Computed values

Within HSE06-D3(BJ)//r2SCAN+rVV10 with a ωB97M-V cluster correction, the etch step (*O)2SiF2 + HCl(g) + H2O(g) → (*O)SiClF2 + *OH + H2O(g) (HCl breaking the Si-O back bond, with H2O as the proton's relay) on (0001) face of alpha-quartz SiO2 bearing 9.7 geminal silanols per square nanometer (1.44 nm² supercell) (remark: r2SCAN+rVV10 missed its lab check on barriers; a better way to the gas may need less; a higher saddle may lie on the way; a lower adsorbed state, with the proton already passed, may exist; the saddle covers only a later part of the step) is found to have an overall barrier (largest rise from any state to a later one, desorption included) of 1.62 eV.
The etch step *MoO2 + *Cl → MoO2Cl(g) (the Mo is an adatom, and takes Cl from the terrace) on Mo(110) with 5.4 Cl/nm² on the terrace (surface unit cell of 1.12 nm²) was studied in r2SCAN+rVV10 (remark: not checked against measurements; a lower path may exist; the open-shell product is less sure), where its overall barrier (largest rise from any state to a later one, desorption included) equals 5.16 eV.